DFT results

Within PBEsol, Hf2ZrTiO8 [Pm] is found to have a lattice constant a of 5.696 Å, a lattice constant b of 3.392 Å, a lattice constant c of 7.282 Å, a density of 7.828 g/cm³, a mean distance to the nearest neighbour of 2.020 Å and a β of the conventional cell of 109.8 °. Cr$_{2}$ScSi$_{2}$ [No. 13] was studied in PBE, where its lattice constant a equals 5.040 Å, its lattice constant b equals 7.641 Å, its lattice constant c equals 7.449 Å and its β of the conventional cell equals 90.10 °. BiHfKO$_{6}$Sr [No. 216] was studied in PBEsol, where its lattice constant a equals 8.265 Å, its density equals 7.179 g/cm³, its mean distance to the nearest neighbour equals 2.232 Å, its shortest distance from Bi to its first shell of neighbours equals 2.076 Å and its longest distance from Bi to its first shell of neighbours equals 2.076 Å. Within LDA, AgCu$_{2}$Sn [No. 6] (uniaxial [010] strain of -1.6%) is found to have a lattice constant a of 4.818 Å, a lattice constant b of 4.254 Å, a lattice constant c of 5.787 Å, a density of 9.908 g/cm³, a mean distance to the nearest neighbour of 2.624 Å and a shortest distance from Cu to its first shell of neighbours of 2.557 Å. Within r2SCAN, Ge$_{6}$PbSi$_{4}$Sn [No. 6] ((010) in-plane biaxial strain of -4.5%) is found to have a lattice constant a of 5.519 Å, a lattice constant b of 4.192 Å, a lattice constant c of 11.64 Å, a density of 5.389 g/cm³, a mean distance to the nearest neighbour of 2.366 Å and a shortest distance from Ge to its first shell of neighbours of 2.334 Å. Cd$_{2}$SeTe [No. 160] ((0001) in-plane biaxial strain of -2.4%) was studied in PBEsol, where its lattice constant a equals 4.343 Å, its lattice constant c equals 22.27 Å, its density equals 5.908 g/cm³, its mean distance to the nearest neighbour equals 2.662 Å, its shortest distance from Cd to its first shell of neighbours equals 2.621 Å and its longest distance from Cd to its first shell of neighbours equals 2.799 Å. Within PBE, AlGaN$_{2}$ [No. 156] (P3m1 chemical order, 50% hetero-pairs) is found to have a lattice constant a of 3.172 Å, a lattice constant c of 20.57 Å, a density of 4.623 g/cm³ and a mean distance to the nearest neighbour of 1.922 Å. Experiment gives HfSe2 (P-3m1) a = 3.748, c = 6.159 Å (octahedral coordination) and a density of 7.46 g/cm³. Within rev-vdW-DF2, 1T-HfSe$_{2}$ is found to have a lattice constant a of 3.734 Å, a lattice constant c of 6.166 Å, a density of 7.503 g/cm³ and a mean distance to the nearest neighbour of 2.674 Å. Within PBE+D3(BJ), Ti4S7Te [Pm] (-1% biaxial strain in the (001) plane) is found to have a lattice constant a of 5.752 Å, a lattice constant b of 3.260 Å, a lattice constant c of 12.25 Å, a density of 3.930 g/cm³, a mean distance to the nearest neighbour of 2.421 Å and a shortest distance from Ti to its first shell of neighbours of 2.332 Å. Within PBE, CrNa$_{7}$P$_{4}$ [No. 31] is found to have a lattice constant a of 8.799 Å, a lattice constant b of 8.055 Å and a lattice constant c of 7.357 Å. Experiment gives AlSb (F-43m) a density of 4.26 g/cm³ (300 K). wurtzite AlSb was studied in PBEsol, where its lattice constant a equals 4.341 Å, its lattice constant c equals 7.146 Å, its density equals 4.236 g/cm³, its mean distance to the nearest neighbour equals 2.663 Å, its shortest distance from Sb to its first shell of neighbours equals 2.663 Å and its longest distance from Sb to its first shell of neighbours equals 2.673 Å. Within r2SCAN+D3(BJ), TiReSe3Te [P3m1] (at 6 GPa) is found to have a lattice constant a of 3.412 Å, a lattice constant c of 12.15 Å, a density of 8.115 g/cm³ and a mean distance to the nearest neighbour of 2.534 Å. ScGa2AlN4 [P-42m] (at 4 GPa) was studied in PBEsol, where its lattice constant a equals 4.548 Å, its lattice constant c equals 4.480 Å, its density equals 4.792 g/cm³, its mean distance to the nearest neighbour equals 1.928 Å, its shortest distance from Ga to its first shell of neighbours equals 1.953 Å and its longest distance from Ga to its first shell of neighbours equals 1.953 Å. Within PBE, Ag$_{3}$Cu$_{3}$Sn$_{2}$ [No. 38] ((010) in-plane biaxial strain of -2%) is found to have a lattice constant a of 4.438 Å, a lattice constant b of 6.074 Å, a lattice constant c of 10.12 Å, a density of 9.150 g/cm³, a mean distance to the nearest neighbour of 2.743 Å and a shortest distance from Cu to its first shell of neighbours of 2.660 Å. N$_{2}$TaW [No. 25] (Pmm2 chemical order, 33% hetero-pairs) was studied in PBEsol, where its lattice constant a equals 2.865 Å, its lattice constant b equals 2.885 Å, its lattice constant c equals 15.00 Å, its density equals 15.79 g/cm³ and its mean distance to the nearest neighbour equals 2.192 Å. CdO$_{2}$Sn [No. 99] (at a pressure of 0.5 GPa) was studied in r2SCAN+D3(BJ), where its lattice constant a equals 3.879 Å, its lattice constant c equals 4.374 Å, its density equals 6.639 g/cm³, its mean distance to the nearest neighbour equals 2.182 Å, its shortest distance from Sn to its first shell of neighbours equals 2.165 Å and its longest distance from Sn to its first shell of neighbours equals 2.165 Å. Ga5As4Sb [R3m] was studied in PBEsol, where its lattice constant a equals 4.070 Å, its lattice constant c equals 49.88 Å, its density equals 5.363 g/cm³, its mean distance to the nearest neighbour equals 2.466 Å, its shortest distance from Sb to its first shell of neighbours equals 2.561 Å and its longest distance from Sb to its first shell of neighbours equals 2.641 Å. Within PBE, AsBaNi$_{2}$P [No. 99] (uniaxial [110] strain of -0.8%) is found to have a lattice constant a of 3.957 Å, a lattice constant c of 6.208 Å, a density of 6.162 g/cm³, a mean distance to the nearest neighbour of 2.516 Å, a shortest distance from Ba to its first shell of neighbours of 3.313 Å and a longest distance from Ba to its first shell of neighbours of 3.957 Å. AsCu$_{2}$Mn$_{2}$Sb [No. 99] was studied in PBEsol (remark: not the ground state), where its lattice constant a equals 3.797 Å, its lattice constant c equals 6.320 Å, its density equals 7.905 g/cm³, its mean distance to the nearest neighbour equals 2.543 Å, its shortest distance from Mn to its first shell of neighbours equals 2.452 Å and its longest distance from Mn to its first shell of neighbours equals 2.870 Å. Ru2CoNiSi8 [Cm] (+1% uniaxial strain along [010]) was studied in PBEsol, where its lattice constant a equals 12.43 Å, its lattice constant b equals 3.801 Å, its lattice constant c equals 6.948 Å, its density equals 5.531 g/cm³, its mean distance to the nearest neighbour equals 2.313 Å and its shortest distance from Si to its first shell of neighbours equals 2.255 Å. Within PBEsol, N$_{7}$Ti$_{6}$Zr [No. 12] ((001) in-plane biaxial strain of +0.75%) is found to have a lattice constant a of 10.06 Å, a lattice constant b of 3.039 Å, a lattice constant c of 9.017 Å, a density of 5.769 g/cm³, a mean distance to the nearest neighbour of 2.090 Å and a shortest distance from Zr to its first shell of neighbours of 2.202 Å. W2CrMoO12 [Imm2] (at 4 GPa) was studied in PBEsol, where its lattice constant a equals 7.330 Å, its lattice constant b equals 7.354 Å, its lattice constant c equals 7.834 Å, its density equals 5.565 g/cm³, its mean distance to the nearest neighbour equals 1.768 Å and its shortest distance from Mo to its first shell of neighbours equals 1.741 Å. Within PBE, AlAsIn$_{2}$P$_{2}$ [No. 156] (at a pressure of 0.5 GPa) is found to have a lattice constant a of 4.150 Å, a lattice constant c of 10.15 Å, a density of 4.316 g/cm³, a mean distance to the nearest neighbour of 2.487 Å, a shortest distance from Al to its first shell of neighbours of 2.368 Å and a longest distance from Al to its first shell of neighbours of 2.516 Å. rhombohedral Mn$_{3}$SnC [R$\bar{3}$m, No. 166] was studied in PBE, where its lattice constant a equals 5.442 Å, its lattice constant c equals 7.073 Å, its density equals 8.115 g/cm³ and its mean distance to the nearest neighbour equals 2.116 Å.